- Ca2 Ga3 Pd1 in Cm: r2SCAN elastic tensor component C11 91.3 GPa, elastic tensor component C12 43.3 GPa, elastic tensor component C13 43.2 GPa, elastic tensor component C22 127 GPa, elastic tensor component C23 41.8 GPa, elastic tensor component C33 101 GPa
- Hf2 Nb1 Si2 in P4/mbm: r2SCAN elastic tensor component C11 343 GPa, elastic tensor component C12 87.4 GPa, elastic tensor component C13 103 GPa, elastic tensor component C33 252 GPa, elastic tensor component C44 135 GPa, elastic tensor component C66 113 GPa
- Au1 Cl4 Li1 in C2/c: r2SCAN elastic tensor component C46 2.6 GPa
- TlC3H2S in P-1: r2SCAN elastic tensor component C45 1.8 GPa, elastic tensor component C46 0.4 GPa, elastic tensor component C56 -0.3 GPa